When cubic Pt in Fm-3m (pure shear stress on the (111) plane in the [-1-12] direction) is calculated with DFT-PBEsol (remark: sensitive to the electronic smearing), the τ_true at shear strain γ = 1.4% is 0.86 GPa and the τ_true at shear strain γ = 3.5% is 2.21 GPa. We ran HISS on the point defect Co_Zr in monoclinic ZrO2 (total magnetic moment 4 μB for q = +1 and 5 μB for q = 0) (remark: the same atoms are lower as another defect; the spin is unsure; such values missed their lab check) and found that its vertical emission energy for radiative electron capture at charge state +1 is 3.64 eV. We ran HSE06 ΔSCF on r2SCAN+rVV10 geometries on a C atom (in a molecule with no bond to the surface; bonded to 3 H and C; one of 6 alike) of intact adsorbed 2,2,6,6-tetramethyl-3,5-heptanedione (enol) on α-cristobalite SiO2(101) with 4.9 single silanols per nm² (coverage 0.61 per nm²) (remark: its lab check passed, but had no case like this) and found that its E_B(C 1s) (adsorbate-free surface E_vac = 0, calibrated to one experimental line) is 290.31 eV. When (dimethylamino)trimethylsilane adsorbed on clean (110) surface of copper (1.08 nm² periodic slab model) is calculated with rev-vdW-DF2//r2SCAN+rVV10 (remark: this method missed its lab check on desorption), the E_ads of the molecule (negative = bound) is -0.92 eV.